formula & case & theory & remark & ΔE$_b$ for electron capture, q = 0 (classical, from potential energy curves along the configuration coordinate) [eV] & nonradiative electron capture barrier in the Marcus approximation, charge state 0 before capture [eV] \\
\hline
m-hafnia & substitutional Re impurity at the Hf site, total magnetic moment 3 μB for q = 0 and 2 μB for q = -1 & HISS & such barriers missed their lab check, and real ones can be far lower & 0.05 & 0.04 \\